DFT results

r²SCAN with spin–orbit coupling predicts that Ba4RhNBr2 [P2/m] has a valence spin splitting of 0.00 meV, a valence spin splitting coefficient α of 0.00 eV Å, a conduction spin splitting of 0.00 meV and a conduction spin splitting coefficient α of 0.00 eV Å.
r²SCAN with spin–orbit coupling gives C9H9N3O2 [P-1] a valence spin splitting of 0.00 meV, a valence spin splitting coefficient α of 0.00 eV Å, a conduction spin splitting of 0.00 meV and a conduction spin splitting coefficient α of 0.00 eV Å.
r²SCAN with spin–orbit coupling predicts that Sr6Si2O [P21/c] has a valence spin splitting of 0.00 meV, a valence spin splitting coefficient α of 0.00 eV Å, a conduction spin splitting of 0.00 meV and a conduction spin splitting coefficient α of 0.00 eV Å.
r²SCAN with spin–orbit coupling gives ammonium bromide phase IV a valence spin splitting of 0.00 meV and a conduction spin splitting of 0.00 meV.
r²SCAN with spin–orbit coupling predicts that KRhF4 [P21/c] has a valence spin splitting of 0.00 meV, a valence spin splitting coefficient α of 0.00 eV Å, a conduction spin splitting of 0.00 meV and a conduction spin splitting coefficient α of 0.00 eV Å.
r²SCAN with spin–orbit coupling gives TlC3H2Se [P-1] a valence spin splitting of 0.00 meV, a valence spin splitting coefficient α of 0.00 eV Å, a conduction spin splitting of 0.00 meV and a conduction spin splitting coefficient α of 0.00 eV Å.
r²SCAN with spin–orbit coupling gives BaAu2Se2 [I41/amd] a valence spin splitting of 0.00 meV, a valence spin splitting coefficient α of 0.00 eV Å, a conduction spin splitting of 0.00 meV and a conduction spin splitting coefficient α of 0.00 eV Å.
r²SCAN with spin–orbit coupling gives Sr2H3Br [P-3m1] a valence spin splitting of 0.00 meV, a valence spin splitting coefficient α of 0.00 eV Å, a conduction spin splitting of 0.00 meV and a conduction spin splitting coefficient α of 0.00 eV Å.
r²SCAN with spin–orbit coupling predicts that Ba3W2O9 [R-3c] has a valence spin splitting of 0.00 meV, a valence spin splitting coefficient α of 0.00 eV Å, a conduction spin splitting of 0.00 meV and a conduction spin splitting coefficient α of 0.00 eV Å.
r²SCAN with spin–orbit coupling predicts that Ba3MoO6 [C2/m] has a valence spin splitting of 0.00 meV, a valence spin splitting coefficient α of 0.00 eV Å, a conduction spin splitting of 0.00 meV and a conduction spin splitting coefficient α of 0.00 eV Å.
r²SCAN with spin–orbit coupling gives InMoO4 [P-3m1] a valence spin splitting of 0.00 meV, a valence spin splitting coefficient α of 0.00 eV Å, a conduction spin splitting of 0.00 meV and a conduction spin splitting coefficient α of 0.00 eV Å.
r²SCAN with spin–orbit coupling gives HgGa2TeS3 [P1] a valence spin splitting of 8 meV, a valence spin splitting coefficient α of 0.37 eV Å, a conduction spin splitting of 7 meV and a conduction spin splitting coefficient α of 0.41 eV Å.
r²SCAN with spin–orbit coupling predicts that KBa2RhH8 [P-3m1] has a valence spin splitting of 0.00 meV, a valence spin splitting coefficient α of 0.00 eV Å, a conduction spin splitting of 0.00 meV and a conduction spin splitting coefficient α of 0.00 eV Å.
r²SCAN with spin–orbit coupling gives C28H26N4O10S2 [P-1] a valence spin splitting of 0.00 meV, a valence spin splitting coefficient α of 0.00 eV Å, a conduction spin splitting of 0.00 meV and a conduction spin splitting coefficient α of 0.00 eV Å.
r²SCAN with spin–orbit coupling predicts that PMN [Cm] has a valence spin splitting of 8 meV, a valence spin splitting coefficient α of 0.29 eV Å, a conduction spin splitting of 12 meV and a conduction spin splitting coefficient α of 0.11 eV Å.
r²SCAN with spin–orbit coupling gives NOClF4 [I4cm] a valence spin splitting of 0.00 meV and a conduction spin splitting of 0.00 meV.